Simulation summary

We ran MACE-MPA-0 (machine-learned potential) on Ru2PtNiGe4 [Pm] (+2% uniaxial strain along [100]) and found that its strain energy per atom is 2.033 meV/atom and its longitudinal stress in uniaxial tension (+) or compression (−) is 2.144 GPa.

We ran MACE-MPA-0 (machine-learned potential) on AsTa [I41md, no. 109] (+0.5% (001) biaxial strain) and found that its strain energy per atom is 1.136 meV/atom and its average in-plane normal stress (+ tensile, − compressive) is 2.087 GPa.

We ran LDA on Al2Pb [Fm-3m, no. 225] and found that its average volume per atom is 25.6 A^3/atom.

We ran PBE+U on Fe2O4Y [C2, no. 5] and found that its magnetization M is 0.00 μB/atom.